Calculated properties

compound; case; functional; remark; result
amorphous In-Ga-Zn oxide (In:Ga:Zn = 4:1:1); "In atom (bonded to 6 O; 3.99 Å from the defect) at an O vacancy holding one H (charge -1; as H on metal; the missing O was bonded to 1 In and 2 Ga; nearest metals Ga at 1.6 Å, In at 1.7 Å, Ga at 2.1 Å, In at 3.5 Å and In at 3.6 Å)"; HSE06 on r²SCAN geometries; "such values missed their lab check, which had only other elements; a learned potential made the glass; it may ionize in a larger cell; metals trap two of the electrons, and in HSE06 such forms are almost never as stable as charge +1; the sign means little, as η is near 1"; C_Q (e²qQ/h) of ¹¹⁵In -218 MHz
anatase TiO2 co-doped with 1 W on Ti and 2 N on O sites per 16 formula units; most stable configuration found, fully relaxed, Pm symmetry, ideal anatase axes, a ≤ b; DFT (LDA); the same calculation in r2SCAN+rVV10 missed its lab check; "soft-mode frequency along the a axis 244 cm^-1; wavenumber of the soft transverse optical phonon polarised along b 227 cm^-1; soft-mode wavenumber along c 341 cm^-1; Δε_soft/ε_ion along a 0.57; ratio of the soft-mode dielectric strength to the ionic permittivity along b 0.10; relative contribution of the soft mode to the lattice dielectric constant along c 0.48"